{"compound": "Ru2Al3", "space_group": "I4/mmm", "system": "(110) in-plane biaxial strain of -1.5%", "method": "r²SCAN", "lowest Γ-point phonon frequency excluding acoustic modes (imaginary reported as negative) [cm^-1]": 146.2}
{"compound": "ScAlRh2", "space_group": "Fm-3m", "method": "r²SCAN", "lowest Γ-point phonon frequency excluding acoustic modes (imaginary reported as negative) [cm^-1]": 193.1}
{"compound": "IrPS", "space_group": "Pmn21", "method": "r²SCAN", "lowest Γ-point phonon frequency excluding acoustic modes (imaginary reported as negative) [cm^-1]": 132.9, "mean phonon thermal conductivity κ_ph at a temperature of 300 K [W m-1 K-1]": 55.22, "mean phonon thermal conductivity κ_ph at 300 K, excluding phonon-isotope scattering [W m-1 K-1]": 56.40}
{"compound": "ZrVSi", "space_group": "P4/nmm", "method": "HSE", "lowest Γ-point phonon frequency excluding acoustic modes (imaginary reported as negative) [cm^-1]": 152.1}
{"compound": "MnPtNi4", "space_group": "Cmmm", "system": "+0.75% uniaxial strain along [100]", "method": "r²SCAN", "lowest Γ-point phonon frequency excluding acoustic modes (imaginary reported as negative) [cm^-1]": 136.9}
{"compound": "AuSi", "space_group": "Immm", "method": "MACE-MPA-0 (machine-learned potential)", "lowest Γ-point phonon frequency excluding acoustic modes (imaginary reported as negative) [cm^-1]": 43.66}
{"compound": "HfZr3Se6Te2", "space_group": "P3m1", "system": "(0001) in-plane biaxial strain of -0.75%", "method": "r2SCAN+D3(BJ)", "lowest Γ-point phonon frequency excluding acoustic modes (imaginary reported as negative) [cm^-1]": 15.77}
{"compound": "In3O2", "space_group": "R-3m", "method": "GGA-PBEsol", "lowest Γ-point phonon frequency excluding acoustic modes (imaginary reported as negative) [cm^-1]": -46.70}
{"compound": "SrNiSi", "space_group": "P4/nmm", "system": "+1% biaxial strain in the (001) plane, other dimensions held", "method": "r²SCAN", "lowest Γ-point phonon frequency excluding acoustic modes (imaginary reported as negative) [cm^-1]": 80.61}
{"compound": "KNa4CuO2Se", "space_group": "P4/mmm", "method": "GGA-PBEsol", "lowest Γ-point phonon frequency excluding acoustic modes (imaginary reported as negative) [cm^-1]": 73.87, "⟨ε_∞⟩": 3.644, "mean phonon thermal conductivity κ_ph at a temperature of 300 K [W m-1 K-1]": 1.691, "κ_ph(300 K) perpendicular to the c axis [W m-1 K-1]": 1.866, "c-axis κ_lat at 300 K [W m-1 K-1]": 1.340, "mean phonon thermal conductivity κ_ph at 300 K, excluding phonon-isotope scattering [W m-1 K-1]": 1.698}
{"compound": "CdHg3Te4", "space_group": "R3m", "system": "pressure: 0.5 GPa", "method": "r²SCAN", "lowest Γ-point phonon frequency excluding acoustic modes (imaginary reported as negative) [cm^-1]": 17.24}
{"compound": "TiSnS2Se2", "space_group": "Pm", "system": "pressure: 6 GPa", "method": "rVV10", "lowest Γ-point phonon frequency excluding acoustic modes (imaginary reported as negative) [cm^-1]": 64.42}